PbTiO<sub>3</sub> (PTO) (P4mm), +1% biaxial strain in the (001) plane / PBEsol / E(ε) − E(0): 1.278 meV per atom / average in-plane stress (σ<sub>xx</sub> + σ<sub>yy</sub>)/2 (tensile > 0): 1.738 GPa
zinc-blende GaAs (F-43m), +3% biaxial strain in the (111) plane, other dimensions held / MS2 / E(ε) − E(0): 21.83 meV per atom / average in-plane stress (σ<sub>xx</sub> + σ<sub>yy</sub>)/2 (tensile > 0): 4.372 GPa
ordered Ge<sub>0.25</sub>Si<sub>0.75</sub> (Fmm2), +2% uniaxial strain along [100] / RPBE / E(ε) − E(0): 4.037 meV per atom / uniaxial tensile stress (negative in compression): 2.814 GPa
rutile SnO2 (P42/mnm), -4.5% biaxial strain in the (001) plane, other dimensions held / LDA / E(ε) − E(0): 69.56 meV per atom / average in-plane stress (σ<sub>xx</sub> + σ<sub>yy</sub>)/2 (tensile > 0): -23.66 GPa